{"compound": "Ge₂Si₅C", "space_group": "Amm2", "system": "O-on-C substitution (O_C), 1/4 substitution", "method": "GFN1-xTB (tight binding)", "density of states within about 0.4 eV of the Fermi energy [states/eV per atom]": 0.265}
{"compound": "W2Si3Ge", "space_group": "Amm2", "system": "(010) surface, 6.9 Å film", "method": "DFT-PBEsol", "surface energy γ [J/m2]": 2.3}